Calculated properties

[HISS] N-decorated O vacancy near the interface of amorphous HfO₂ on amorphous SiO₂ (interface model 2), 0.3 Å deep in a-HfO₂, measured from interface 1 (remark: one site in one model; a lower structure may be missing; not checked against measurements): binding energy of N relative to a free N atom (positive if bound), charge state +2 before and after binding = 1.81 eV, E_bind of N (isolated-atom reference, positive = stable against loss of the atom), E_F at mid-gap of amorphous HfO₂ = 3.72 eV
[DFT (r2SCAN)] O vacancy with added N near the amorphous SiO₂/amorphous InGaZnO₄ interface, 5.6 Å deep in a-SiO₂, measured from interface 1 (remark: one site in one model; a lower state of another sort isn't counted; not checked against measurements): binding energy of N relative to a free N atom (positive if bound), charge state +2 before and after binding = 0.69 eV, energy gain on capture of a free N atom (positive if bound), Fermi level at the a-InGaZnO₄ valence band maximum = 0.69 eV, E_bind of N (isolated-atom reference, positive = stable against loss of the atom), E_F at mid-gap of amorphous InGaZnO₄ = 1.43 eV, energy required to remove the N atom to a free atom, with the Fermi level at the CBM of amorphous InGaZnO₄ = 2.94 eV